First-principles data

Crystal	Space group	System	Theory	Result
Pd4Al3Ge	No. 146	(3-1-21)-oriented surface	r2SCAN meta-GGA	γ_surf 1.37 J/m^2
AgCdAlTe3	No. 8	-	G0W0 with spin-orbit coupling	calculated electronic band gap 1.46 eV